{"compound": "amorphous InGaZnO4", "system": "O atom (bonded to 4 Zn; 2.98 Å from the defect) at an O vacancy holding two H (charge +2; as one H on metal and a hydroxyl; the missing O was bonded to 3 In and 1 Zn; nearest metals In at 2.0 Å, In at 2.3 Å, In at 2.4 Å, Zn at 2.4 Å and Zn at 3.0 Å)", "method": "LAK on r²SCAN geometries", "remark": "such values missed their lab check; a learned potential made the glass", "nuclear quadrupole coupling constant C_Q of ¹⁷O [MHz]": 3.31}